[PBEsol] diplatinum silicide (Pt2Si) (P31m, no. 157), substitutional Sb impurity at the Pt site (11-fold site), sublattice concentration 1/18: lattice parameter a = 6.492 Å, c-axis lattice parameter = 3.655 Å, average nearest-neighbor distance at the 11-coordinate dopant site = 2.935 Å, volumetric strain based on volume per atom = 2.671 %
[HSE06] Ta2W9Mo, (10-10) film, about 8 Å thick ({211} on the underlying cubic axes), with Co for the outermost W: calculated energy band gap = 0.00 eV